{"compound": "rock-salt magnesium monoxide", "system": "phosphorus dopant on an oxygen site, charge 0, spin 1/2, about D3d symmetry, nucleus: Mg with 5 O at 1.95 to 2.18 Å and 1 P at 2.31 Å, 2.31 Å from the atom with the most spin, mean of 6 alike", "method": "PBEsol on HSE06 geometries", "²⁵Mg quadrupolar coupling constant C_Q [MHz]": -11.3, "Voronoi spin population of the atom [electrons]": 0.024}